[DFT (r2SCAN)] Mg8Hf3ZrPb4 [I4/mmm]: volume = 22 Å³ per atom
[r2SCAN+SOC] YCu11Zn [P-1], neutral Cu vacancy (next to 8 Cu and 2 Zn), 26-atom cell, from the pure elements (remark: doubtful: it includes the strain energy of another functional's geometry): defect formation energy = 1.0 eV
[DFT (PBEsol)] WVO4 [Pmn21], (100) surface, 4.2 Å film (remark: doubtful): surface energy = 1.6 J/m²
[HSEsol] Y2GaSn2 [C2/m]: density of states within about 0.4 eV of the Fermi level = 0.410 states/eV per atom
[DFT (r2SCAN)] B2 rhodium aluminide, Pt_Rh, site fraction 1/16: density of states within about 0.4 eV of the Fermi level = 0.361 states/eV per atom
[MVS] CoTeS2 [R-3m], P_S, with 7.14% phosphorus (remark: doubtful: the cells may differ in a second way, such as a distortion that only some of them made, so their differences needn't come from the stated change): density of states within about 0.4 eV of the Fermi level = 0.338 states/eV per atom
[TM] SrPt2GaGe [P4/nmm], (1 0 0)-oriented surface, slab thickness = 4.3 Å: work function = 3.2 eV
[hybrid DFT (HSE06)] Y3ZnGa3Ge2 [P-62m], (10-10)-oriented surface, slab thickness = 6.1 Å: work function = 3.0 eV
[DFT (PBEsol)] Ru2CoAl2 [I4/mmm], (001) surface, 14.0 Å film: net moment = 0.5 μB per atom
[SOGGA] ScMnPd6 [P4/mmm]: density of states within about 0.4 eV of the Fermi level = 0.841 states/eV per atom, spin polarisation near the Fermi level = 3.91 %, largest spin moment on one atom = 3.899 μB
[PBEsol+SOC] CoPd, (0001) film, about 8 Å thick ({111} on the underlying cubic axes), with Ru for the outermost Pd: density of states within about 0.2 eV of the Fermi level = 1.754 states/eV per atom, largest spin moment on one atom = 1.578 μB, largest orbital moment on one atom, in size = 0.082 μB
[hybrid DFT (HSE06)] Ba2PdCuP2 [P-6m2] (remark: doubtful: it includes the strain energy of another functional's geometry): energy of formation = -1.0 eV per atom